Simulation summary

Rb2KCu3AsP [R3m] | WC (remark: doubtful: it includes the strain energy of another functional's geometry) | energy of mixing from Rb2KCu3As2 and Rb2KCu3P2 in the R-3m structure: 0.153 meV/atom